DFT results

DFT-PBEsol gives tetragonal CrRh₂Sn (space group I4/mmm, No. 139) ([110] axis strained uniaxially by +1%) a volume per atom of 14.8 Å3/atom.

DFT-r2SCAN predicts that rhombohedral SnSi₃ (space group R3m, No. 160) has a volume per atom of 23.5 Å3/atom.

BEEF-vdW predicts that CaLaCu (space group Cmcm) has a volume per atom of 31.3 Å3/atom.

r²SCAN+D3(BJ) predicts that Kr (space group Pm-3n) (at 1.5 GPa) has a volume per atom of 38.6 Å3/atom.